Ti2V2AlN3 in P63mc was studied in DFT-PBE, where its V/N equals 10.9 Å3/atom.
Within DFT-PBE, ordered Mg0.5Cd0.25Zn0.25Se in Cm is found to have a V/N of 26.8 Å3/atom.
A 2D sheet of NbWS4 (isotropic in-plane strain of +2.4%) was studied in DFT (r2SCAN) (remark: without LO-TO splitting), where its ω_max(Γ) equals 392 cm^-1.
ordered Zn0.25Cd0.75Se in P-43m was studied in DFT-PBEsol, where its V/N equals 26.7 Å3/atom.
Within DFT (r2SCAN), a sheet of TiGePTe2 (+1% biaxial strain in its plane) is found to have a density of electronic states g(E) within roughly 0.2 eV on either side of the Fermi level of 0.360 states/eV per atom.
Within DFT-PBEsol, La2ScAlO6 in R-3 (+0.8% equibiaxial strain in (0001)) is found to have an ε(0) of 33.3.
ordered Mg0.5Zn0.5O in P-4m2 (at p = 8 GPa) was studied in AM05, where its V/N equals 11.2 Å3/atom.
Within RPBE, CdZnSe2 in R3m is found to have a V/N of 27.8 Å3/atom.
Within PBE+D3(BJ), a 2D sheet of BiAsS3 (constrained to the BiSbS3 lattice) is found to have an ionization potential of 5.97 eV.
Within DFT-PBE, Fe5B2Ge in I4/mcm (constrained to the Fe5B2Si lattice) is found to have an average nearest-neighbor distance ⟨d_NN⟩ of 2.103 angstrom and an average nearest-neighbor distance at the 10-coordinate Ge site of 2.427 angstrom.
Within DFT-PBEsol, ordered Hf0.5Ti0.5N in P4/mmm (at p = 6 GPa) is found to have a frequency of the lowest Γ-point optical mode (negative values denote imaginary frequencies) of 212.2 cm^-1.
C15 SrPd2 was studied in DFT-PBEsol, where its frequency of the lowest Γ-point optical mode (negative values denote imaginary frequencies) equals 83.58 cm^-1.
When LiNbO3 (R3c) is measured, the smallest direct gap is 3.8 eV (single crystal, optical absorption). Within PBE0@PBE, ferroelectric lithium niobate is found to have a theoretical smallest direct gap of 6.196 eV.
MnSnNSb in P3m1 was studied in DFT (r2SCAN), where its mean magnitude of the group velocity on the Fermi surface equals 4.405 10⁵ m/s and its max. atomic spin moment m_s equals 3.464 μB.
Within HSE06@PBE, CdB2HfO6 in R-3 (+1.6% biaxial strain in the (0001) plane) is found to have a theoretical E_gap of 5.58 eV.
Within DFT-PBEsol, PbSiBi2 in P3m1 is found to have a lattice constant a of 4.732 angstrom, a c of 6.829 angstrom, a crystal density of 8.189 g cm⁻³ and an average nearest-neighbor distance ⟨d_NN⟩ of 2.960 angstrom.